Calculated properties

Q: What does BLYP give for TaRuCoZn [No. 216]?
A: The average DOS within approximately ±0.2 eV of the Fermi level is 0.178 states/eV per atom and the average electron speed at the Fermi level is 3.670 10⁵ m/s.

Task: estimate the GGA-PBEsol result for the (101) face of NiCu₄Al₅ [No. 123] (d_slab = 5.8 Å) (remark: doubtful).
Answer: average DOS within approximately ±0.2 eV of the Fermi level 0.429 states/eV per atom

Q: What does HSE06 give for the (101) face of Ta₂Al [No. 140] (d_slab = 17.8 Å)?
A: The average DOS within approximately ±0.2 eV of the Fermi level is 0.490 states/eV per atom.

Q: What does r²SCAN give for the (110) face of V₂MoPd [No. 123] (d_slab = 4.3 Å)?
A: The average DOS within approximately ±0.2 eV of the Fermi level is 1.070 states/eV per atom.

Task: estimate the LDA result for the (11-20) face of Sc₄GaC₂Bi [No. 187] (d_slab = 6.7 Å).
Answer: average DOS within approximately ±0.2 eV of the Fermi level 0.346 states/eV per atom

Task: estimate the r2SCAN+SOC result for the (001) surface of Zr4CuSe4S4 [F-43m] (5.2 Å film).
Answer: average DOS within approximately ±0.2 eV of the Fermi level 0.465 states/eV per atom

Task: estimate the LDA result for Co₂WSi₂ [No. 139].
Answer: average DOS within approximately ±0.2 eV of the Fermi level 0.761 states/eV per atom

Q: What does LDA give for Sc₂NiIn₂Sn₄ [No. 65]?
A: The average DOS within approximately ±0.2 eV of the Fermi level is 0.541 states/eV per atom.

Q: What does r²SCAN give for the (010) face of lithium ozonide (LiO₃) [No. 44] (d_slab = 7.5 Å)?
A: The average DOS within approximately ±0.2 eV of the Fermi level is 0.196 states/eV per atom.

Task: estimate the HSE06 result for a (001) slab of Ag₄Cu (approximately 9 Å thick, {111} in cubic notation, with zinc replacing the outermost silver) (remark: doubtful).
Answer: average DOS within approximately ±0.2 eV of the Fermi level 0.291 states/eV per atom

Task: estimate the SOGGA result for the (001) face of MgPd₂Ag₆ [No. 12] (d_slab = 12.0 Å) (remark: doubtful).
Answer: average DOS within approximately ±0.2 eV of the Fermi level 0.318 states/eV per atom

Task: estimate the r²SCAN result for a (100) slab of CaMn₂NP (≈7-Å-thick layer, indices in the ordered crystal's lattice basis).
Answer: average DOS within approximately ±0.2 eV of the Fermi level 0.338 states/eV per atom, spin polarization around the Fermi energy -11.26 % and largest on-site spin moment 2.672 μ_B

Q: What does HSE06 give for the (101) face of TaCo₄Al₅ [No. 123] (d_slab = 11.1 Å)?
A: The average DOS within approximately ±0.2 eV of the Fermi level is 0.271 states/eV per atom.

Task: estimate the HSE06 result for the (101) face of Rh₅Zn [No. 123] (d_slab = 7.8 Å).
Answer: average DOS within approximately ±0.2 eV of the Fermi level 0.793 states/eV per atom

Q: What does GGA-PBEsol give for a (10-10) slab of RhIn₂ (slab thickness of about 13 Å)?
A: The average DOS within approximately ±0.2 eV of the Fermi level is 0.486 states/eV per atom.

Task: estimate the GGA-PBEsol result for the (110) surface of MgHfZrAg [P4mm] (8.9 Å film).
Answer: average DOS within approximately ±0.2 eV of the Fermi level 0.914 states/eV per atom